Computed values

tetragonal YRu2GeSi (I4mm, no. 107), (100)-oriented surface, 6.2 Å thick film by HSE06 (remark: doubtful: it includes the strain energy of another functional's geometry) => surface energy 2.30 J/m²